DFT results

[HSE06 ΔSCF on r2SCAN geometries] amorphous InGaZnO4 (cooled at 270 K/ps), In atom (with a share of the trapped electrons; neighbours O at 2.11, 2.20 and 2.20 Å; nearest metal Zn at 2.87 Å; 3.75 Å from the defect) at an O vacancy holding one H (charge -1; as H on metal; the missing O was bonded to 1 In and 2 Ga; nearest metals Ga at 1.7 Å, Ga at 1.8 Å, In at 2.5 Å, Ga at 3.4 Å and Zn at 3.4 Å) (remark: not checked against measurements; a learned potential made the glass; metals trap two of the electrons, and in HSE06 such forms are almost never as stable as charge +1; includes a lasting rearrangement of the glass; without the cell's charged background, about 0.2 eV higher per unit of positive charge): In 3d core-level binding energy shift relative to the In average in the defect-free film = -0.09 eV